Q: What does PBEsol ΔSCF on HSE06 geometries give for an Al atom (bonded to 4 O at 1.75 to 1.91 Å; 3.1 Å from the defect's centre; 1.8 Å into the amorphous Al2O3 from the interface) at an O vacancy with added 2 H (charge +4; 2.0 Å into the amorphous Al2O3 from the interface) in a stack of a-Al<sub>2</sub>O<sub>3</sub> on a-SiO<sub>2</sub> (remark: atoms' shifts narrowly missed their lab check; one small model of the interface; includes a wider rearrangement of the stack; an unsure alignment; atoms move off their sites; the passivant doesn't stay bonded at the defect; the frozen core made Al's shifts 12% off in test molecules)?
A: The ΔE<sub>B</sub>(Al 2p) referenced to the average line position inside the a-Al<sub>2</sub>O<sub>3</sub> layer without the defect is 2.75 eV, the Al 2p initial-state shift with respect to the average binding energy in the interior of the amorphous Al<sub>2</sub>O<sub>3</sub> without the defect is 2.68 eV and the Al 2p binding energy shift arising from final-state effects, relative to the average line inside the amorphous Al<sub>2</sub>O<sub>3</sub> in the absence of the defect is 0.07 eV.

Q: What does r²SCAN+rVV10 give for orthorhombic antipolar HfO<sub>2</sub> (space group No. 61, Pbca) containing magnesium on 6.25% and molybdenum on 6.25% of its cation sites (σ = 0, single SQS configuration, Hf<sub>28</sub>Mg<sub>2</sub>Mo<sub>2</sub>O<sub>64</sub>)?
A: The Mg effective coordination number is 6.4, the mean bond length around Mg is 2.161 Å, the Hf effective coordination number is 6.7, the mean bond length around Hf is 2.127 Å, the Mo effective coordination number is 6.4 and the mean bond length around Mo is 1.975 Å.